First-principles data

trigonal Zr2GeAsS4 (P-3m1, no. 164), no spin | DFT-HSE06 | heat of formation: -1.32 eV/atom
rhombohedral YRh3 (R-3m, no. 166), (0001) slab | DFT-r2SCAN | γ_surf: 1.94 J m⁻²
monoclinic AgGe(NH3)I3 (Cc, no. 9) | DFT-HSE06 | cell volume per atom: 27.8 Å³ per atom
hexagonal Hg3Ti6N4 (P63/mmc, no. 194), (0001) slab | DFT-r2SCAN | molecular H2O adsorption energy (DFT, r2SCAN): -0.22 eV
orthorhombic YScS3 (Pnma, no. 62) | r2SCAN+rVV10 | density ρ: 3.63 g/cm3 | energy above the lowest-energy combination of other phases: 1 meV per atom | cohesive energy per atom: 5.88 eV/atom; vs experimental value: YScS3 (orthorhombic, Pna21): density 3.63 g/cm³ (single crystal, X-ray density)
Li4CaMg2Ge2N6 (P-1) | DFT-HSE06 | calculated direct gap E_g^dir: 3.48 eV | calculated band gap including spin-orbit coupling: 3.48 eV
rhombohedral K3Zn2As2 (R-3m, no. 166) | rev-vdW-DF2 | sliding energy barrier: 0.34 meV Å⁻² | sliding energy barrier (higher value if there are two interlayer gaps): 0.34 meV Å⁻²
tetragonal ordered ZnSe0.5S0.5 (I-42d, no. 122), (102) slab | DFT-r2SCAN | VBM depth below vacuum: 6.12 eV